Q: What does HSE06 + SOC give for the junction between In0.3125Ga0.6875As0.75P0.25 and InAlP (43.75% In) grown on GaAs0.9375P0.0625(001)?
A: The electron barrier from the first layer into the second is 0.222 eV, the hole barrier from the first layer into the second is 0.795 eV, the calculated first layer's gap is 1.17 eV and the calculated second layer's gap is 2.18 eV.

Task: estimate the HSE06 + SOC result for the junction between InAs and Al0.4375Ga0.5625P0.0625Sb0.9375 grown on InP(001).
Answer: electron barrier from the first layer into the second 1.09 eV, hole barrier from the first layer into the second -0.473 eV, calculated first layer's gap 0.319 eV and calculated second layer's gap 0.940 eV

Task: estimate the HSE06 + SOC result for the junction between InGaAs (12.5% In) and Al0.875Ga0.125As0.6875P0.3125 grown on In0.125Ga0.875As(001).
Answer: electron barrier from the first layer into the second 0.222 eV, hole barrier from the first layer into the second 0.560 eV, calculated first layer's gap 1.05 eV and calculated second layer's gap 1.83 eV

Q: What does HSE06 + SOC give for the junction between InGaAs (81.25% In) and In0.1875Al0.75Ga0.0625As0.5Sb0.5 grown on In0.75Al0.25As(001)?
A: The electron barrier from the first layer into the second is 1.18 eV, the hole barrier from the first layer into the second is 0.00196 eV, the calculated first layer's gap is 0.406 eV and the calculated second layer's gap is 1.59 eV.

Q: What does HSE06 + SOC give for the junction between SiGe (96.875% Ge) and SiSn (6.25% Sn) grown on Si(001)?
A: The electron barrier from the first layer into the second is -0.399 eV, the hole barrier from the first layer into the second is 0.762 eV, the calculated first layer's gap is 0.483 eV and the calculated second layer's gap is 0.846 eV.

Task: estimate the HSE06 + SOC result for the junction between CdTe and CdMgTe (68.75% Cd) grown on Cd0.6875Mg0.3125Te(001).
Answer: electron barrier from the first layer into the second 0.274 eV, hole barrier from the first layer into the second 0.207 eV, calculated first layer's gap 1.26 eV and calculated second layer's gap 1.74 eV

Task: estimate the HSE06 + SOC result for the junction between AlGaN (18.75% Al) and InGaN (37.5% In) grown on In0.125Ga0.875N(0001).
Answer: electron barrier from the first layer into the second -1.06 eV, calculated first layer's gap 3.35 eV and calculated second layer's gap 1.87 eV

Q: What does HSE06 + SOC give for the junction between GaPSb (68.75% Sb) and Ge grown on In0.25Ga0.75As(110) (remark: this method failed a lab check: barrier for electrons)?
A: The electron barrier from the first layer into the second is -0.349 eV.

Task: estimate the HSE06 + SOC result for the junction between In0.5Al0.375Ga0.125As and GaAsSb (93.75% Sb) grown on InP(001).
Answer: electron barrier from the first layer into the second 0.486 eV, hole barrier from the first layer into the second -0.991 eV, calculated first layer's gap 1.19 eV and calculated second layer's gap 0.688 eV

Q: What does HSE06 + SOC give for the junction between SiGe (18.75% Ge) and SiGe (40.625% Ge) grown on Si(001)?
A: The electron barrier from the first layer into the second is 0.0821 eV, the hole barrier from the first layer into the second is -0.232 eV, the calculated first layer's gap is 0.980 eV and the calculated second layer's gap is 0.831 eV.

Q: What does HSE06 + SOC give for the junction between InGaAs (37.5% In) and AlGaAs (18.75% Al) grown on In0.125Ga0.875As(001)?
A: The electron barrier from the first layer into the second is 0.438 eV, the hole barrier from the first layer into the second is 0.184 eV, the calculated first layer's gap is 0.792 eV and the calculated second layer's gap is 1.41 eV.

Q: What does HSE06 + SOC give for the junction between SiGe (53.125% Ge) and SiGe (21.875% Ge) grown on Si0.75Ge0.25(001)?
A: The electron barrier from the first layer into the second is -0.166 eV, the hole barrier from the first layer into the second is 0.311 eV, the calculated first layer's gap is 0.879 eV and the calculated second layer's gap is 1.02 eV.

Task: estimate the HSE06 + SOC result for the junction between AlGaN (68.75% Al) and AlN grown on In0.0625Al0.9375N(0001).
Answer: electron barrier from the first layer into the second 0.557 eV, calculated first layer's gap 4.74 eV and calculated second layer's gap 5.45 eV

Q: What does HSE06 + SOC give for the junction between InGaAs (12.5% In) and AlP grown on GaAs0.3125P0.6875(001)?
A: The electron barrier from the first layer into the second is -0.291 eV, the hole barrier from the first layer into the second is 1.28 eV, the calculated first layer's gap is 1.19 eV and the calculated second layer's gap is 2.18 eV.

Task: estimate the HSE06 + SOC result for GaAs0.25Sb0.75/In0.25Al0.75As on InP(001).
Answer: electron barrier from the first layer into the second 0.148 eV, hole barrier from the first layer into the second 0.971 eV, calculated first layer's gap 0.634 eV and calculated second layer's gap 1.75 eV

Task: estimate the HSE06 + SOC result for the junction between Ge and Si grown on Si0.375Ge0.625(001).
Answer: electron barrier from the first layer into the second -0.702 eV, hole barrier from the first layer into the second 0.719 eV, calculated first layer's gap 0.695 eV and calculated second layer's gap 0.711 eV
In the lab, the interface of Si with Ge shows a conduction band offset of 0.15 eV (in size, n-N heterojunction, current-voltage) and a valence band offset of 0.4 eV (in size, (111) face, Si deposited on cleaved Ge(111), photoemission).

Q: What does a dielectric-dependent hybrid + SOC give for β-Al0.25In0.25Ga1.5O3/β-AlGaO3 on β-Al0.5Ga1.5O3(−201)?
A: The electron barrier from the first layer into the second is 0.753 eV, the calculated first layer's gap is 5.12 eV and the calculated second layer's gap is 6.23 eV.

Task: estimate the HSE06 + SOC result for the junction between Si and GeSn (12.5% Sn) grown on Si0.25Ge0.75(001).
Answer: electron barrier from the first layer into the second 0.622 eV, hole barrier from the first layer into the second -0.937 eV, calculated first layer's gap 0.627 eV and calculated second layer's gap 0.313 eV

Q: What does HSE06 + SOC give for the junction between In0.75Ga0.25As0.5625P0.4375 and InAlAs (25% In) grown on InP(001)?
A: The electron barrier from the first layer into the second is 0.717 eV, the hole barrier from the first layer into the second is 0.143 eV, the calculated first layer's gap is 0.894 eV and the calculated second layer's gap is 1.75 eV.

Q: What does HSE06 + SOC give for the junction between In0.5Ga0.5As0.9375Sb0.0625 and AlAsSb (87.5% Sb) grown on InP(001)?
A: The electron barrier from the first layer into the second is 0.884 eV, the hole barrier from the first layer into the second is -0.270 eV, the calculated first layer's gap is 0.562 eV and the calculated second layer's gap is 1.18 eV.

Task: estimate the HSE06 + SOC result for In0.25Ga0.75As/In0.6875Al0.3125P on In0.25Ga0.75As(001).
Answer: electron barrier from the first layer into the second 0.596 eV, hole barrier from the first layer into the second 0.611 eV, calculated first layer's gap 0.883 eV and calculated second layer's gap 2.09 eV

Task: estimate the HSE06 + SOC result for the junction between SiGe (81.25% Ge) and SiSn (12.5% Sn) grown on Si(001).
Answer: electron barrier from the first layer into the second -0.330 eV, hole barrier from the first layer into the second 0.359 eV, calculated first layer's gap 0.571 eV and calculated second layer's gap 0.600 eV

Q: What does HSE06 + SOC give for Ge/Si0.375Ge0.625 on Si0.5Ge0.5(001)?
A: The electron barrier from the first layer into the second is -0.136 eV, the hole barrier from the first layer into the second is 0.391 eV, the calculated first layer's gap is 0.681 eV and the calculated second layer's gap is 0.936 eV.

Task: estimate the HSE06 + SOC result for In0.125Ga0.875As0.1875Sb0.8125/Al0.5Ga0.5As0.25Sb0.75 on GaSb(001).
Answer: electron barrier from the first layer into the second 0.504 eV, hole barrier from the first layer into the second 0.218 eV, calculated first layer's gap 0.355 eV and calculated second layer's gap 1.08 eV